[r2SCAN+rVV10] MoNb2CN2 (P3m1), neutral Mo monovacancy (V_Mo), 24-atom cell, chemical potentials of the pure elements: E_form = 5.57 eV